First-principles data

At the r²SCAN molecular dynamics level, the recoil ejection of S from the surface of (001) face of monoclinic HfO$_2$, reconstructed while bare and then modified by O-to-S exchange at 0.9 per nm² (single recoil event of 8.566 eV, outermost S knocked outward at 0° to the surface normal, 3 S-Hf bonds to the substrate, 1.06 nm² supercell at 0 K) shows a gain in potential energy (at 93.75 fs) of 7.56 eV.
At the rev-vdW-DF2 level, SiI$_3$CH$_2$CHCH$_2$ on Co/Si-terminated CoSi$_2$(110) (remark: this method missed its lab check) shows an adsorption energy (negative if bound) of -1.74 eV and a formation energy (against CH4(g), SiH4(g), HI(g) and H2(g)) of -0.94 eV.
According to r²SCAN+rVV10//rev-vdW-DF2, the reaction PtF6* → PtF5* + F* on Pt(111) (remark: the same calculation in rev-vdW-DF2 missed its lab check) has an activation barrier from the adsorbed reactant of 0.94 eV and an energy of the transition state relative to the gas-phase reactant of -3.08 eV.
According to r²SCAN, interstitial Fe in wurtzite GaN (space group P63mc) (net spin 4 μB at charge +2 and 3 μB at charge +1) (remark: such energies were too low in their lab check) has a vertical emission energy if radiative (electron capture at charge +2) of 0.41 eV, a vertical photoionization energy (electron release from charge +1) of 1.82 eV, a vertical emission energy if radiative (hole capture at charge +1) of 0.55 eV and a vertical photoionization energy (hole release from charge +2) of 1.95 eV.